DFT results

- orthorhombic Rb2HfI3Cl3 in No. 42: HSEsol (remark: doubtful: it includes the strain energy of another functional's geometry) energy of mixing from Rb2HfCl6 and Rb2HfI6 in the Fm-3m structure 12.24 meV/atom